Crystal	Space group	Functional	Theoretical bandgap [eV]
TiSi₂O₆	C222	LAK	4.8